Simulation summary

Crystal & Space group & System & Method & Remark & Result & experiment \\
\hline
In2HgTe2 & P-1 & Pb substituting for In (next to 2 Hg and 4 Te), 1 in 12 & DFT-r2SCAN & - & a-axis length 4.308 Å; b-axis lattice constant 6.243 Å; length of lattice vector c 11.68 Å; average distance from the dopant site to its 6 nearest neighbors 3.163 Å; volume change per atom 0.945 % & - \\
trigonal Eu2H3Cl & #164 & neutral Eu vacancy (V_Eu), 24-atom host supercell & DFT-PBEsol & - & average outward breathing displacement of the defect's nearest neighbours 0.164 Å; displacement d_max of the most displaced host atom 0.229 Å & - \\
orthorhombic ordered Na0.8Li0.2I & #71 & - & HSE12 & - & computed Eg^dir 4.996 eV & - \\
cubic Nb3Se & #223 & - & SevenNet-l3i5 (machine-learned potential) & - & V/N 17 Å^3/atom & - \\
tetragonal Pt3YP & #107 & - & DFT-PBEsol & - & lowest optical phonon frequency at Γ (imaginary shown as negative) 93.34 1/cm & - \\
YWN3 & Ama2 & - & TM & doubtful: it includes the strain energy of another functional's geometry & E_form -1.0 eV per atom & - \\
Ba2CdP2 & Ibam & - & DFT-r2SCAN & - & V/N 31 Å^3/atom & - \\
cubic AgCd3Ca4 & #229 & - & PET-OMat-S (machine-learned potential) & - & E_form -0.3 eV per atom & - \\
tetragonal CoCrV2 & #123 & - & BEEF-vdW & - & electronic density of states near the Fermi level (within about 0.4 eV) 0.996 states/eV per atom; spin polarization around the Fermi energy 25.53 %; maximum site-projected spin moment 0.921 Bohr magnetons & - \\
Ca6ZrSe8 & Fm-3m & neutral Ca interstitial, 30-atom cell & AM05 & doubtful: the moment doesn't fit the electron count, so bands are partly filled on this k-mesh & total spin moment ms of the cell 0.797 Bohr magnetons; maximum site-projected spin moment 0.332 Bohr magnetons & - \\
Ga4AlSb5 & I-4 & (100) surface, 14.5 Å film & HISS & - & computed energy gap 1.2 eV & Al0.2Ga0.8Sb (alloy, F-43m): band gap = 0.94 eV (300 K, cast ingot, p-type 8.6e17 to 2.8e18 cm-3, optical) \\
triclinic CuPtRhTi & #2 & - & DFT-PBEsol & - & θD from elastic constants 408.2 K & - \\
monoclinic VTiS3 & #11 & substitutional Se on the S site (Se_S) (4-fold site), on 1 of 18 sublattice sites & DFT-r2SCAN & - & a-axis length 6.048 Å; b-axis lattice constant 3.330 Å; length of lattice vector c 8.565 Å; average distance from the dopant site to its 4 nearest neighbors 2.530 Å; volume change per atom 0.701 % & - \\
hexagonal MnNbAs & #189 & - & DFT-PBEsol & not the ground state & total magnetic moment per atom 0.5 μ_B/atom & - \\
tetragonal GaRu4Zr3 & #123 & neutral Ga vacancy (V_Ga), relative to the pure elements, supercell of 32 atoms & MS1 & doubtful: it includes the strain energy of another functional's geometry & E_f 3.6 eV & - \\
tetragonal Cu2MoTi5 & #139 & (100) surface, 11.1 Å slab & BEEF-vdW & - & vacuum work function 4.3 eV & - \\